Q: What does DD-PBE0 on HSE06 geometries give for Ga on Al's site next to Zr on Al's site in α-Al2O3 (R-3c) (charge 0, spin 1/2, about C1 symmetry, nucleus: O with 2 Al at 1.82 to 1.86 Å, 1 Ga at 2.07 Å and 1 Zr at 2.19 Å, 2.19 Å from the atom with the most spin) (remark: this charge is never the stable one)?
A: The ¹⁷O isotropic hyperfine coupling constant is -7.33 MHz, the axial component of the ¹⁷O hyperfine tensor, (A∥ − A_iso)/2 is -3.70 MHz, the ¹⁷O quadrupole coupling constant is 2.92 MHz and the spin density integrated over the atom's Voronoi cell is 0.041 electrons.

Task: estimate the r2SCAN on HSE06 geometries result for Sr on Hf's site next to a vacancy of O in monoclinic HfO2 (P21/c) (charge +1, spin 1/2, on the O site with 3 Hf at a mean 2.08 Å, about C1 symmetry, nucleus: O with 3 Hf at 2.04 to 2.20 Å, 2.97 Å from the atom with the most spin) (remark: this charge is never the stable one; in a test radical the isotropic part was over 25% off the all-electron value).
Answer: ¹⁷O isotropic hyperfine coupling constant -4.10 MHz and axial component of the ¹⁷O hyperfine tensor, (A∥ − A_iso)/2 -4.36 MHz

Task: estimate the HSE06 result for a H interstitial defect neighboring substitutional Nb on the Zr site in monoclinic ZrO2 (P21/c, monoclinic) (charge -1, spin 1/2, about C1 symmetry, nucleus: O with 3 Zr at 2.15 to 2.20 Å, 1 H at 2.26 Å and 1 Nb at 2.26 Å, 2.26 Å from the atom with the most spin).
Answer: ¹⁷O isotropic hyperfine coupling constant 2.34 MHz, axial component of the ¹⁷O hyperfine tensor, (A∥ − A_iso)/2 -2.12 MHz, spin density integrated over the atom's Voronoi cell 0.015 electrons and l = 1 component of the spin population in the atom's PAW sphere -0.001 electrons